First-principles data

We ran r2SCAN on Ti at the Mg position in MgO (defect charge of +2) and found that its on-site force constant of Ti (in any direction) is 23.2 eV/Å².

We ran HSE06 on Ti at the B position in cubic BAs [F-43m, no. 216] (uncharged, 1 unpaired e⁻, titanium relaxed to a quasi-interstitial position beside the vacated site) (remark: its small supercell probably lowers the symmetry; rough, as its electronic state depends on the k-points) and found that its on-site force constant of Ti (softest direction) is 16.1 eV/Å², its on-site force constant of Ti (intermediate direction) is 20.1 eV/Å² and its on-site force constant of Ti (stiffest direction) is 22.8 eV/Å².

We ran r2SCAN on Ti at the Sn position in rutile SnO2 (charge state q = 0) and found that its on-site force constant of Ti (softest direction) is 14.5 eV/Å², its on-site force constant of Ti (intermediate direction) is 16.1 eV/Å² and its on-site force constant of Ti (stiffest direction) is 23.1 eV/Å².

When Ti on Si's site in 3C-SiC [F-43m] (neutral) is calculated with HSE06 (remark: from a small supercell, whose images affect the defect strongly), the on-site force constant of Ti (in any direction) is 25.3 eV/Å².

When substitutional Ti in Ge (charge state q = 0) is calculated with r2SCAN, the on-site force constant of Ti (in any direction) is 11.0 eV/Å².